Computed values

| compound | symmetry | system | theory | remark | result | experiment |
|---|---|---|---|---|---|---|
| CaF<sub>2</sub> | #225 | neutral F vacancy, 48-atom simulation cell | GGA-PBE | doubtful | net spin magnetic moment per cell 0.000 μ_B; maximum atom-resolved spin moment 0.000 μ_B | - |
| Ir<sub>3</sub>CrSi<sub>4</sub> | #146 | - | DFT-LDA | - | near-Fermi-level density of states (DOS, window half-width ≈ 0.4 eV) 0.582 states/eV per atom; spin polarization near E<sub>F</sub> 3.30 %; maximum atom-resolved spin moment 0.432 μ_B | - |
| (101) Cu<sub>6</sub>Sr<sub>2</sub>P<sub>5</sub> surface | #139 | 4.1 Å thin film | PET-OMAD-S (machine-learned potential) | - | γ<sub>surf</sub> 0.88 J/m2 | - |
| (11-20) ordered AlP<sub>0.75</sub>As<sub>0.25</sub> surface | #160 | 3.9 Å thin film | HSE06 hybrid DFT | - | ionization energy 6.44 eV | - |
| monoclinic KO3Cl | P21/m | (010) surface, 8.4 Å film | r2SCAN meta-GGA | - | ionization energy 6.93 eV | - |
| vacancy-ordered double perovskite Cs2SnCl6 | Fm-3m | (111) surface, 6.2 Å film | HSE06@PBE | - | calculated lowest direct bandgap 4.218 eV | bulk Cs2SnCl6 (vacancy-ordered double perovskite, Fm-3m): band gap 3.9 eV |
| (11-20) alpha-GaLiO<sub>2</sub> surface | - | 4.4 Å thin film | HSE06@PBE | - | conduction band minimum below the vacuum level 3.16 eV | - |
| Sb<sub>4</sub>SeS<sub>3</sub>Te<sub>2</sub> | #6 | - | PBE+D3(BJ) | - | formation energy -0.21 eV per atom | - |
| ordered LiCl<sub>0.75</sub>Br<sub>0.25</sub> | #65 | Se incorporated on the Br sublattice, 1 out of 4 | DFT-LDA | doubtful | net spin magnetic moment per cell 0.333 μ_B; maximum atom-resolved spin moment 0.207 μ_B | - |
| (11-20) PtLi<sub>2</sub> surface | #191 | 6.3 Å thin film | GGA-PBEsol | - | vacuum work function 3.82 eV | - |
| GaTe | #160 | freestanding sheet, 3L | PET-MAD-S 1.6+D3(BJ) (machine-learned potential) | - | cleavage energy 0.28 J/m2 | - |
| HgAs<sub>2</sub>O<sub>6</sub> | #162 | - | SevenNet-l3i5+D3(BJ) (machine-learned potential) | - | formation energy -1.09 eV per atom | - |
| (10-10) CrTiP surface | #189 | 11.0 Å thin film | DFT-LDA | doubtful | near-Fermi-level density of states (DOS, window half-width ≈ 0.2 eV) 0.782 states/eV per atom | - |
| ordered Sn<sub>0.5</sub>Ge<sub>0.5</sub>Se<sub>2</sub> | - | freestanding sheet | HSE06@PBE | - | ionization energy 6.15 eV | - |
| ordered Si<sub>0.75</sub>Ge<sub>0.25</sub>O<sub>2</sub> | #1 | neutral O vacancy (site 2 of 8), 24-atom simulation cell | r2SCAN meta-GGA | - | mean radial displacement of the defect's first coordination shell (positive outward) -0.190 angstrom; largest host-atom relaxation distance 0.407 angstrom | - |
| (110) B2 SiCo surface | - | 9.8 Å thin film | GGA-PBEsol | - | net magnetization 0.21 μB/atom | - |
| (11-20) ordered Cd<sub>0.5</sub>Zn<sub>0.5</sub>S surface | #156 | 7.9 Å thin film | GGA-PBEsol | - | ionization energy 6.14 eV | - |
| (110) OsCaSrH<sub>6</sub> surface | #216 | 10.4 Å thin film | SCAN | - | ionization energy 4.09 eV | - |
| WZ AlAs | - | Te incorporated on the As sublattice, 1 out of 24 | r2SCAN meta-GGA | - | lattice parameter a 4.036 angstrom; lattice constant c 6.564 angstrom; average distance from the dopant site to its 4 nearest neighbors 2.694 angstrom; change in average atomic volume 1.185 % | - |
| Al<sub>3</sub>Ga<sub>2</sub>InN<sub>6</sub> | #1 | Si incorporated on the Ga sublattice (site 2 of 2), 1 out of 4 | revPBE | doubtful: it includes the strain energy of another functional's geometry | ΔE<sub>sub</sub> 0.11 eV | - |
| PbCdTi<sub>2</sub> | #139 | - | GGA-PBEsol | - | near-Fermi-level density of states (DOS, window half-width ≈ 0.4 eV) 0.942 states/eV per atom | - |
| Ge2Bi2S5 | Cm | - | r2SCAN meta-GGA | - | formation energy -0.28 eV per atom | - |
| Bi<sub>2</sub>AgIrLu<sub>2</sub> | #160 | Co incorporated on the Ir sublattice, 1 out of 4 | GGA-PBE | - | near-Fermi-level density of states (DOS, window half-width ≈ 0.4 eV) 0.170 states/eV per atom | - |
| GaIn<sub>3</sub>TeSe<sub>3</sub> | #156 | Br incorporated on the Te sublattice, 1 out of 4 | r²SCAN+D3(BJ)-ATM+SOC | doubtful: it includes the strain energy of another functional's geometry | ΔE<sub>sub</sub> -0.04 eV | - |